Computed values

Within HSE06, the Ga_Sn-Sb_Sn associate in rutile SnO2 (#136) (most stable configuration of each charge state) (remark: the pair may not be bound; not checked against measurements) is found to have a V_rel (q = +2, EF = VBM) of -4.2 Å³ and a V_rel (q = +2, EF = CBM) of 13.4 Å³.

Decohesion at a (100) layer of interstitial carbon atoms in cubic Mo (#229) (carbon sheet concentration 2.52/nm², equivalent to 1 in every 4 primitive planar cells, neutral supercell, split at an interlayer distance of 1.58 Å) was studied in r2SCAN (remark: r2SCAN probably overstates the clean faces' magnetism), where its rigid decohesion energy at an opening of 2.2 Å equals 5.849 J m-2 and its decohesion energy for complete rigid separation equals 6.856 J m-2.

Within binary-encounter-Bethe (BEB) theory on Hartree-Fock orbitals with an ωB97M-V threshold, gaseous B(O)Me (name: methyloxoboron) (remark: this method missed its lab check) is found to have a maximum total EI cross section of 5.67 Å².

Within transition-state theory on HSE06-D3(BJ)//r²SCAN+rVV10, the reaction Si-H* + Ge(OEt)4 → Si-Ge(OEt)3* + EtOH (ligand exchange on a hydrogen-ended surface) on Si(100)-(2×1), with one H on each dimer atom (1.18 nm² cell) (remark: not checked against measurements; crowded by its periodic images) is found to have a common logarithm of the rate coefficient in s⁻¹ for reaction from the adsorbed state at T = 100 °C of -6.2, a common logarithm of the rate coefficient in s⁻¹ for reaction from the adsorbed state at T = 200 °C of -2.2, a common logarithm of the rate coefficient in s⁻¹ for reaction from the adsorbed state at T = 300 °C of 0.4 and a common logarithm of the rate coefficient in s⁻¹ for reaction from the adsorbed state at T = 400 °C of 2.3.

Within PBEsol, Zr at the Al(111)/TiN(111) coincidence interface with Ti-terminated TiN (A = 0.90 nm² per solute, coincidence lattice of 13:12 surface meshes, azimuthal rotation 16.1°, TiN strained by -1.7% and -1.7%) (remark: not checked against measurements; an idealized interface, with no sites tried inside the TiN; may depend on the cell's size) is found to have an energy change on moving the solute from a substitutional site in bulk Al to the most stable segregation site of -0.37 eV.

Within HSE06, the Sc_Si-O_i associate in 4H-SiC (#186) (most stable configuration of each charge state) (remark: not checked against measurements) is found to have an ε(0/-1) − E_VBM at ΔV/V = -1.5% (hydrostatic) of 1.166 eV, an ε(0/-1) − E_VBM at ΔV/V = +1.5% (hydrostatic) of 1.150 eV, an ε(0/-1) − E_VBM at -2% biaxial (001) strain of 1.077 eV, an ε(0/-1) − E_VBM at +2% biaxial (001) strain of 1.083 eV, a defect level E(0/-1) − Ev in the most stable orientation, uniaxially stressed along [100] to -1% strain of 1.075 eV and a defect level E(0/-1) − Ev in the most stable orientation, uniaxially stressed along [100] to +1% strain of 1.118 eV.

Within HSE06 on r²SCAN geometries, a Zn atom (bonded to 5 O; 3.68 Å from the defect) at interstitial H (charge -1; as a hydroxyl; nearest metals Ga at 2.5 Å, In at 2.7 Å, In at 2.9 Å, In at 2.9 Å and In at 3.0 Å) in non-crystalline In–Ga–Zn oxide with [In]:[Ga]:[Zn] = 3:2:1 (remark: such values missed their lab check; a learned potential made the glass; it may ionize in a larger cell; metals trap two of the electrons, and in HSE06 such forms are almost never as stable as charge +1; includes a lasting rearrangement of the glass; the sign means little, as η is near 1) is found to have a nuclear quadrupole coupling constant C_Q of ⁶⁷Zn of -10.3 MHz.

Within HISS, interstitial O near the interfaces of ZrO2 over SiO2 on Si(001) (2.4 Å into the amorphous SiO2 from interface 3, the second interface of SiO2 with ZrO2, bonded to 2 Si at charge 0, bonded to 2 Si at charge -2, Fermi level at the VBM of Si, against O2 molecules) (remark: one site in one model; not converged with the cell's size; not checked against measurements) is found to have a formation energy for a defect charge of -2 of -0.31 eV.

The recoil ejection of W from the surface of clean W(110) + 7.1 F/nm² (W kicked along the outward surface normal, bonded to the surface by 10 W-W and 2 W-F bonds, 1.55 Å beneath the topmost atom, 0.85 nm² supercell, T = 0 K) was studied in PBEsol on r²SCAN geometries (remark: the same calculation in r2SCAN missed its lab check on differences between elements' cohesive energies; the free atom's calculated spin isn't the real one's), where its energy to remove a neutral W atom to infinity without relaxation equals 11.01 eV.

An unsupported 1.19-nm-thick nanosheet with (111) faces, made of cubic Ag (#225) (5-atomic-layer slab, ordered F adsorption on the top side at a coverage of 6.9 × 10¹⁴ atoms/cm², conduction along [10-1] at 300 K) was studied in PBEsol on rescaled r²SCAN geometries (remark: not checked against measurements), where its G_ball/W equals 9.74 G₀/nm, its Sharvin conductance per unit area equals 0.645 ×10¹⁵ S/m², its ballistic conductance per area normalized to the bulk value equals 0.697, its conductivity relative to bulk at the same constant relaxation time equals 0.519 and its ballistic conductance ratio G/G_clean (same crystallographic direction) equals 0.692.

the reaction Cu(hfac)* + H* → Cu* + Hhfac* on Al/Cu-terminated θ-CuAl2(101) (Hhfac: hexafluoroacetylacetone (enol), hfac: hexafluoroacetylacetonate) was studied in optB88-vdW//rev-vdW-DF2 (remark: the same calculation in rev-vdW-DF2 missed its lab check; the saddle is only one stage's, and another may be higher; a lower path, on which other bonds change too, may exist; the barrier may be far too high, as the path may not begin at the reactant's lowest pose; DFT didn't follow the whole path), where its reaction barrier referenced to the separately adsorbed reactants equals 2.11 eV.

Within HSE06, O_i point defect near the interface of a-ZrO2 on a-Al2O3 (in a-ZrO2, 4.3 Å from interface 1, nearest neighbours 1 O + 2 Zr (q = +2) and 3 Zr (q = -2)) (remark: one site in one model; its depth differs with its charge; this method missed its lab check) is found to have a 17O isotropic hyperfine interaction at the main spin-bearing atom, charge state +1 of -52.1 MHz.

Zn/W co-substituted GaN in the layered hexagonal phase, kept flat, with cation-site fractions of 12.5% and 4.17%, respectively (σ = 0, single SQS configuration, Ga40Zn6W2N48) was studied in r2SCAN (remark: not checked against measurements), where its energy above the wurtzite phase equals 375.1 meV per formula unit.

Within r2SCAN, Mg on Hf's site next to interstitial H in HfZrO4 (Pc) (net spin 1 μB at charge 0 and 0 μB at charge -1, in a metastable form at charge 0) (remark: one charge is never the lowest (negative U); such barriers missed their lab check, and real ones can be far lower) is found to have a classical electron trapping barrier from configuration-coordinate potential energy curves, defect charge 0 before capture of 1.39 eV.

Within PBE0-D3(BJ)/SMD//B3LYP-D4, aqueous acid attack by H3O⁺ on cluster-modeled SiO2 (Si(OH)F2-OSi(OH)3) with hydrolytic Si-O bond rupture (3 additional explicit H₂O, etchant at 1 mol L⁻¹, associative reaction path) (remark: this method missed its lab check; in ωB97M-V/SMD it lies below a neighboring minimum, so is no barrier from that side; probably too high, as the hydronium must stay beside the bond) is found to have a Gibbs free energy change at 25 °C from the isolated reactants to the third transition state (transfer of hydrogen) of 70.1 kJ mol⁻¹.

Within HSE06 on r²SCAN geometries, an O atom (bonded to 3 In and 1 Zn; 3.84 Å from the defect) at an O vacancy holding one H (charge -1; as H on metal; the missing O was bonded to 4 In; nearest metals In at 1.9 Å, In at 2.0 Å, In at 2.3 Å, In at 2.9 Å and Zn at 3.7 Å) in amorphous indium-zinc oxide (5:1 In:Zn) (remark: such values missed their lab check; a learned potential made the glass; it may ionize in a larger cell; metals trap two of the electrons, and in HSE06 such forms are almost never as stable as charge +1) is found to have a NQCC C_Q for ¹⁷O of -1.60 MHz.

The reaction O-AlMeCl* + O3 → O-AlCl(CH2-OOOH)* (oxidant's insertion; following O-H* + AlMe2Cl → O-AlMeCl* + CH4; the grafted Al is bonded to one O and two OH of the surface) on α-phase Al2O3(0001) surface after hydroxylation, with an areal density of bridging OH of 15.3 nm⁻² (1.37 nm² surface cell) was studied in transition-state theory on HSE06-D3(BJ)//r²SCAN+rVV10 (remark: not checked against measurements; a barrierless path may exist; one determinant describes ozone poorly), where its lg(r/s⁻¹) per free surface site, gas → TS, 1 Torr, 100 °C equals 1.6, its lg(r/s⁻¹) per free surface site, gas → TS, 1 Torr, 200 °C equals 1.6, its lg(r/s⁻¹) per free surface site, gas → TS, 1 Torr, 300 °C equals 1.7 and its lg(r/s⁻¹) per free surface site, gas → TS, 1 Torr, 400 °C equals 1.8.

cleavage of the Si-Si linkage in the Si cluster model SiH3-SiH3 by H2O in aqueous solution (pure water, 6 explicit water molecules added, via the associative pathway) was studied in ωB97M-V/C-PCM//B3LYP-D4 (remark: this method missed its lab check), where its ΔG(separated reactants → product complex) at 25 °C equals -56.7 kJ mol⁻¹.

Within ωB97M-V//r²SCAN+rVV10, the etch reaction AgCl(s) + pyridine(g) → AgCl(py)(g) (py = pyridine) of bulk AgCl (Fm-3m) (remark: only r2SCAN+rVV10 has a lab check's verdict) is found to have a ΔE_rxn per atom removed (overall reaction) of 1.03 eV.

Within PBEsol on HSE06 geometries, Ni on Si's site in zinc-blende SiGe (F-43m) (an ordered alloy, charge -1, spin 1/2, about Cs symmetry, nucleus: Ge with 4 Si at 2.40 Å, 6.1 Å from the atom with the most spin, mean of 2 alike) (remark: not the lowest state that a search found; not HSE06's ground state) is found to have a Voronoi spin population of the atom of 0.025 electrons.

Within RPBE//r²SCAN+rVV10, the reaction Si* + F* + H(Me2amd)(g) → Si(Me2amd)* + HF(g) (Me2amd = N,N'-dimethylacetamidinate) at a top Si atom (originally bonded to 3 N and 1 F) on β-Si3N4(0001) with 6.0 F and 6.0 NH per nm² (1.50 nm² cell) (remark: not checked against measurements) is found to have a ligand uptake energy (negative = exothermic) of 1.86 eV.

Within r²SCAN+rVV10, Pca2₁ Hf0.5Zr0.5O2 with an uncompensated oxygen-vacancy concentration of 1.56% of the O sublattice ((111) epitaxial film, 0% biaxial strain, alloy modeled by one Hf16Zr16O63 SQS, polarization reversal of 32 formula units along the lowest path found without constraints) is found to have a volume per cation at the transition state of 33.54 Å³ and a calculated band gap (at the transition state) of 1.6 eV.

N on O's site next to Ta on Hf's site in monoclinic HfO2 (P21/c) (charge +1, spin 1/2, on the O site with 3 Hf at a mean 2.08 Å, about C1 symmetry, nucleus: O with 3 Hf at 2.03 to 2.16 Å, 2.8 Å from the atom with the most spin) was studied in HSE06 (remark: this charge is never the stable one), where its isotropic hyperfine parameter a for ¹⁷O equals -9.57 MHz, its uniaxial hyperfine constant b of the oxygen-17 nucleus (A∥ = a + 2b) equals -4.83 MHz, its nuclear quadrupole coupling constant of ¹⁷O equals 0.90 MHz, its η_EFG equals 0.87, its Voronoi spin population of the atom equals 0.028 electrons and its atomic s spin population ρs (PAW sphere) equals 0.001 electrons.

the reaction Co(EtCp)2* → Co(cyclo[C(CHCH3)CHCHCHCH])(EtCp)* + H* on Si-terminated CoSi2(111) precovered with 4.0 CH3 per nm² (surface cell area 1.49 nm²) was studied in RPBE//rev-vdW-DF2 (remark: any barrier to entering the layer is left out), where its ETS − E(gas-phase reactant) equals 1.52 eV.

The Ti_Zr-O_i associate in monoclinic ZrO2 (#14) (charge -1, spin 1/2, about C1 symmetry, nucleus: Ti with 7 O at 1.84 to 2.61 Å, part of the defect, 3.64 Å from the atom with the most spin) was studied in HSE06 (remark: transition-metal guests' couplings missed their lab check; this charge is never the stable one), where its A_iso(⁴⁷Ti) equals -0.13 MHz and its ⁴⁷Ti anisotropic hyperfine coupling b (A∥ = a + 2b) equals -0.07 MHz.

α-PbO2-type TiO2 with 4 V for Ti and 1 Ti vacancy in 12 formula units (most favorable arrangement found, no external stress) was studied in LDA (remark: the same calculation in r2SCAN+rVV10 missed its lab check; these methods wrongly put other TiO2 phases below rutile; the α-PbO2-type cell's phonons weren't tested), where its E − E_rutile equals -20.6 meV per formula unit.

An ordered monolayer of the amine C6H7N (R-NH2 → RNH2*, R = phenyl) on pristine (110) face of RuO2 (surface density 2.55 molecules per nm², 1 in each cell) was studied in r²SCAN+rVV10 on rev-vdW-DF2 geometries (remark: not checked against measurements; r2SCAN+rVV10's magnetism here may be an artefact; without spin, though the layer may be magnetic), where its per-molecule reaction energy ΔEr (from the uncoated surface and gaseous reactant, ΔEr < 0 favorable) equals -2.43 eV.

Within LAK on r²SCAN geometries, cubic SrTiO3 (Pm-3m) containing 2.1×10²¹ cm⁻³ substitutional Y on Sr sites (12.5% site fraction) (periodic charge-neutral doping, pristine r2SCAN lattice constants, SOC not included) (remark: not checked against measurements; forms that distort the whole host were lower) is found to have a number of free electrons donated by each dopant atom of 1.

Within r2SCAN, a Ga atom (bonded to 5 O; to 4 O without the defect; 2.42 Å from the defect) at interstitial H (charge -1; as a hydroxyl; nearest metals In at 2.4 Å, Ga at 2.4 Å, In at 2.6 Å, In at 2.6 Å and In at 3.1 Å) in amorphous In-Ga oxide (In:Ga = 2:1) (remark: not checked against measurements; a learned potential made the glass; metals trap two of the electrons, and in HSE06 such forms are almost never as stable as charge +1; includes a lasting rearrangement of the glass; without the cell's charged background, about 0.2 eV higher per unit of positive charge; with the core hole its sign may differ) is found to have a Ga 1s XPS binding energy shift (initial-state approximation) referenced to the mean of all Ga sites in the defect-free film of 0.23 eV and an initial-state chemical shift of the Ga 1s XPS binding energy from the same atom's defect-free value of 0.01 eV.

Within harmonic transition-state theory on optB88-vdW//rev-vdW-DF2, the Ru(acac)3* → Ru(acac)2* + acac* step on ruthenium (0001) bearing 5.7 adsorbed NH per nm² (1.59 nm² cell, acac: acetylacetonate) (remark: the same calculation in rev-vdW-DF2 missed its lab check on clean surfaces' barriers; the barrier may be far too high, as the path may not begin at the reactant's lowest pose; any barrier to entering the layer is left out; DFT didn't follow the whole path; may be too fast, as any rise to the separated fragments isn't counted) is found to have a log₁₀ of the reaction probability per gas-surface collision at 300 °C, without blocking by the layer of 0.0.

Within r²SCAN on HSE06 geometries, the S_P-V_P associate in ZB InP (charge +1, spin 1/2, about C1 symmetry, nucleus: In with 3 P at 2.56 to 2.62 Å and 1 In at 3.23 Å, 4.08 Å from the atom with the most spin) (remark: this charge is never the stable one) is found to have a Voronoi spin population of the atom of 0.130 electrons.

thermal ALD of RuAl on Al/Ru-terminated RuAl(110) from Ru3(CO)12, then AlH(CH3)2 (doses: 10 Pa for 2 s then 100 Pa for 10 s, with 5 s purges) was studied in a mean-field microkinetic model on r²SCAN+rVV10//rev-vdW-DF2 (worse than guessing on published processes) (remark: this model missed its lab check; growth from the precursor alone may be false; the model has no sink for the precursor's carbon, so any that stays limits growth; saturation is unsure, as dense layers rebuild the surface; the slab's lower magnetic state isn't used; no growth of RuAl, with solid C favoured; that may be false, as this functional puts deposition too far uphill; not yet steady), where its net Al gain per ALD cycle at a substrate temperature of 100 °C equals 0.00 atoms/nm² and its net Ru gain per ALD cycle at a substrate temperature of 100 °C equals 0.00 atoms/nm².